Computed values

WIn2BiO8 [Cmmm, orthorhombic]; HSE06 hybrid DFT; volume 12.9 Å³ per atom